Computed values

## Rh9Si5Y4 (No. 166), r2SCAN-relaxed structure
PBEsol + Boltzmann transport with a constant mean free path results
remark: not checked against measurements
transverse orbital magnetoresistance ratio averaged over three axes for field times mean free path of 100 T nm: 4.2 %
transverse orbital magnetoresistance ratio averaged over three axes for field times mean free path of 1000 T nm: 78 %
orbital magnetoresistance with field parallel to current (average of three axes, B times mean free path = 100 T nm): 1.8 %
orbital magnetoresistance with field parallel to current (average of three axes, B times mean free path = 1000 T nm): 33 %